PBEsol predicts that orthorhombic Zn4Eu2Si3Ge [Amm2] has an electronic DOS in a window of about ±0.4 eV centered on the Fermi energy of 0.678 states/eV per atom, a degree of spin polarisation around E_F of 58.80 %, a VRH shear modulus G of 36.38 GPa, a VRH-averaged elastic modulus E of 94.50 GPa, a maximum phonon frequency at Γ (simulation cell) of 427.6 cm⁻¹ and a largest local spin magnetic moment μ_spin of 6.773 Bohr magnetons. HSE06 predicts that the (10-10) surface of Mg4Au3In [R-3m] (5.4 Å film) (remark: doubtful: the cells may differ in a second way, such as a distortion that only some of them made, so their differences needn't come from the stated change) has a WF of 3.99 eV. r2SCAN predicts that the (110) surface of Mo8Cr [I4/mmm] (13.1 Å film) has an E_surf of 2.98 J/m^2. HSE06 predicts that the (11-20) surface of Au2Cu3InSn6 [R-3] (3.7 Å film) (remark: doubtful) has an electronic DOS in a window of about ±0.2 eV centered on the Fermi energy of 0.224 states/eV per atom.